DFT results

Co4Si5 (space group P21/m), Au_Co center (site 1 of 4), 1 in 16 / r2SCAN+rVV10 / substitution energy: 1.47 eV
Al2Fe3Si3 (space group P-1), Ta_Fe center (12-fold site), 1 in 12 / r2SCAN (remark: doubtful) / substitution energy: 2.80 eV